At the r2SCAN meta-GGA level, TlMnFeS$_3$ (P$\bar{1}$, #2) shows a total DOS at the Fermi energy calculated with SOC of 0.35 per eV per atom.